DFT results

La2Rh3Ni in R-3m, Ag substituting for Rh, 1 in 12 by DFT-HSE06 → energy of substitution 1.26 eV
Mg2OS in Pmmn, neutral magnesium self-interstitial, 32-atom cell by DFT-r2SCAN (remark: doubtful: the moment doesn't fit the electron count, so bands are partly filled on this k-mesh) → net spin magnetisation per cell 0.741 μB, maximum spin magnetic moment on a single atom 0.165 μB
CrB-type AlZr, sodium substitutional on zirconium, 1 in 12 by DFT-r2SCAN → energy of substitution 2.57 eV
A15 Cr3Si, hafnium substitutional on chromium, 1 in 24 by r2SCAN-L → DOS within ~0.4 eV of EF 0.683 states/eV per atom
RaBe2P2 in I4/mmm, (100) surface, 9.4 Å film by DFT-HSE06 → surface energy per unit area 0.87 J m-2
RuPdSrGe2 in I-4m2 by LDA (VWN) → DOS within ~0.2 eV of EF 0.354 states/eV per atom
ordered Ga0.5Al0.5Sb in R3m, neutral copper in an interstitial position, 32-atom cell, from the pure elements by DFT-r2SCAN → defect formation energy 1.73 eV
VNb5(010) surface in C2/m, 13.6 Å film by DFT-PBEsol → surface energy per unit area 2.24 J m-2
Sn2GaPd3Sr3 in Amm2 by PET-OMAD-S (machine-learned potential) → transverse wave speed cT in a polycrystalline solid 1.930 km/s, elastic-constant Debye temperature TD 226.3 K
γ-Ta2Ba4O9 in P63/m, phosphorus substitutional on oxygen (4-fold site), 1 in 18 by PBEsol+SOC → net spin magnetisation per cell 1.001 μB, maximum on-site orbital magnetic moment (absolute value) 0.005 μB
NbTaSi in Fmmm by PET-MAD-S 1.6 (machine-learned potential) → formation enthalpy -0.62 eV/atom
AlYCO(11-20) surface in R-3m, 6.9 Å film by N12 → EA 1.81 eV
AuAgTe(001) surface in C2/m, 22.2 Å film by DFT-PBEsol → DOS within ~0.2 eV of EF 0.184 states/eV per atom
delafossite CoPdO2, niobium substitutional on cobalt, 25% Nb by DFT-r2SCAN (remark: doubtful: the average over energy may be far from the value at the Fermi level itself, and can even change the other way) → DOS within ~0.4 eV of EF 0.330 states/eV per atom
NiZr4Ge in I422, neutral carbon in an interstitial position, 24-atom cell by DFT-r2SCAN → maximum host-atom displacement 0.417 Å
FeOsP2 in Pmc21 by SevenNet-0 (machine-learned potential) (remark: doubtful: it relaxed to a cell whose proportions differ from the given one's by over 8%) → Voigt–Reuss–Hill shear modulus 60.41 GPa, polycrystalline Young's modulus (Hill) 165.8 GPa, highest zone-center phonon frequency of the computed cell 378.1 cm⁻¹, ν_VRH 0.373, polycrystalline longitudinal sound velocity 5.397 km/s, transverse wave speed cT in a polycrystalline solid 2.432 km/s